Calculated properties

[LDA (VWN)] strontium monosulfide (SrS) (R3m, No. 160): calculated minimum direct energy gap = 2.837 eV [measured: SrS (phase not stated): smallest direct gap = 4.83 eV (2 K, at X)]
[r²SCAN] YScIn2N4 (C2/m, No. 12): effective mass of electrons = 0.22 m0